BaSr5ZrO8 (Immm)
functional: HSE06
calculated bandgap energy: 4.85 eV

(001)-oriented Zn3Ni4Mn2 surface (C2/m), 22.1-Å-thick slab
functional: HISS
calculated bandgap energy: 0.00 eV

NiCdF4 (Cmmm)
functional: HSE06
calculated bandgap energy: 4.82 eV

LiTiFePt (F-43m)
functional: GGA-PBEsol
calculated bandgap energy: 0.00 eV

(11-20)-oriented InB2P2As surface (P3m1), 5.2-Å-thick slab
functional: HISS
calculated bandgap energy: 0.72 eV

Ca2MgPt2, (100) film, about 9 Å thick
functional: MGGAC
calculated bandgap energy: 0.00 eV

Ba2Fe2OSe2F2 (I4/mmm), (100) surface, 4.1 Å film
functional: HISS
calculated bandgap energy: 2.51 eV

KGaPo2 (I4/mcm)
functional: HSE12
calculated bandgap energy: 1.18 eV

BaLaZrTiN5 (I4/mmm)
functional: GGA-PBEsol
calculated bandgap energy: 0.00 eV

(110)-oriented GaAg2PdF6 surface (P-1), 9.7-Å-thick slab
functional: HSE06
calculated bandgap energy: 0.00 eV

(11-20)-oriented MgCa2S3 surface (P-3m1), 9.7-Å-thick slab
functional: GGA-PBEsol
calculated bandgap energy: 2.03 eV

YPtNi (P-62m)
functional: HSE06
calculated bandgap energy: 0.00 eV